La-Ga-Sn compound La2Ga2Sn in P4/mbm, silicon-on-gallium substitution, 1/12 substitution
functional: r²SCAN
N(E) within ~0.4 eV of E_F: 0.517 states/eV per atom

AlSCl in P2_1/m, neutral chlorine self-interstitial, supercell of 48 atoms
functional: RS-DDH
remark: doubtful
calculated largest eigenvalue gap in the neighborhood of the Fermi level: 3.800 eV
calculated HOMO-LUMO energy gap ΔE_HL: 0.389 eV
total spin moment m_s of the cell: 1 μB
highest spin moment of any atom: 0.220 μB

CaF2 in Fm-3m
functional: GGA-PBEsol
Poisson's ratio (Hill): 0.292
v_L (polycrystal): 6.645 km s⁻¹
S-wave velocity of the polycrystalline material: 3.601 km s⁻¹
Debye characteristic temperature from elastic data: 504.8 K
observed: Poisson's ratio = 0.29 (fluorite), longitudinal speed of sound = 6800 m/s, or 6.8 km/s, transverse speed of sound = 3.68 km/s (273.1 K, Hill average of single-crystal constants), Debye temperature = 474 K (fluorite, calorimetric)

Zn3MgSeTe3(010) surface in Cm, 8.5 Å slab
functional: HSE
calculated lowest direct band-gap energy E_dir: 2.880 eV

MnSb2S4 in P-1, nitrogen-on-sulfur substitution (site 2 of 4), 1/16 substitution
functional: SevenNet-l3i5 (machine-learned potential)
remark: not the ground state; doubtful: it includes the strain energy of another functional's geometry
substitutional energy: 1.7 eV

diuranium trinitride (U2N3) in P-3m1, hafnium-on-uranium substitution, 1/12 substitution
functional: HSE
total spin moment m_s of the cell: 16 μB
highest spin moment of any atom: 1.381 μB

W-Pd compound WPd3 in Fmmm
functional: GGA-PBEsol
N(E) within ~0.4 eV of E_F: 0.642 states/eV per atom

Ga5Al3Sb8 in Cm, Sn substituting for Sb (site 2 of 8), 1 in 24
functional: GGA-PBEsol
remark: doubtful
substitutional energy: 0.5 eV

TaPt2Ni in Pmmn, (100) surface, 11.0 Å film
functional: GGA-PBEsol
work function: 5.1 eV

RbAuC2 (rubidium gold carbide) in P4/mmm
functional: GGA-PBEsol
cell volume per atom: 26 Å3/atom

Sc-Pd-Ga compound ScPdGa in Pnma, (001)-oriented surface, 15.0 Å slab
functional: SOGGA
remark: doubtful: it includes the strain energy of another functional's geometry
E_surf: 2.0 J m-2

InGa3AsSb3 in R3m
functional: optB88-vdW
N(E) within ~0.4 eV of E_F: 0.075 states/eV per atom

Si4CGe3 in I-42m
functional: r²SCAN
cell volume per atom: 18 Å3/atom

InSb3SeTe5 in R3m, neutral selenium-on-tellurium antisite (site 4 of 5), 40 atoms per supercell, pure elements as reference
functional: mBEEF
remark: doubtful: it includes the strain energy of another functional's geometry
defect formation energy: -0.1 eV

VCoNi2Si5 (vanadium cobalt nickel silicide) in Imm2
functional: r²SCAN
calculated E_gap: 0.0 eV

Mg-Zn-Ga compound Mg2Zn3Ga4 in Fmmm
functional: GGA-PBEsol
E_f: -0.1 eV per atom

CaHf3N4 (calcium hafnium nitride) in P6_3/mmc, neutral nitrogen self-interstitial, supercell of 48 atoms
functional: HSE
N(E) within ~0.4 eV of E_F: 0.176 states/eV per atom

Pt-Au-Cu compound PtAu2Cu4 in I4/mmm, neutral copper-on-gold antisite, 28 atoms per supercell, pure elements as reference
functional: PET-MAD-S 1.6 (machine-learned potential)
defect formation energy: 0.3 eV

Ba2Pt3ZnSi4 (barium platinum zinc silicide) in P-4m2, neutral zinc-on-platinum antisite (5-fold site), 30 atoms per supercell, pure elements as reference
functional: GAM
remark: doubtful: it includes the strain energy of another functional's geometry
defect formation energy: 1.8 eV

ScCu2O4 (scandium copper oxide) in I4_1/a, neutral oxygen vacancy defect, supercell of 28 atoms
functional: GGA-PBEsol
N(E) within ~0.4 eV of E_F: 0.415 states/eV per atom
spin polarization around the Fermi energy: 13.91 %
total spin moment m_s of the cell: 2.524 μB
highest spin moment of any atom: 0.344 μB

NiAuAgIn2 in P3m1, (11-20) surface, 6.6 Å film
functional: r²SCAN
N(E) within ~0.2 eV of E_F: 0.601 states/eV per atom

BaCaNi in P21/m, (010) surface, 8.3 Å film
functional: GGA-PBEsol
E_surf: 0.6 J m-2

sodium hexafluorozirconate(IV) (Na2ZrF6) in P-31m, neutral zirconium self-interstitial, supercell of 27 atoms
functional: GGA-PBEsol
total spin moment m_s of the cell: 2 μB
highest spin moment of any atom: 0.556 μB

CaHfV2O8 (calcium hafnium vanadium oxide) in I-4m2, (100)-oriented surface, 3.5 Å slab
functional: PBEsol+U
remark: doubtful: it includes the strain energy of another functional's geometry
E_surf: 0.7 J m-2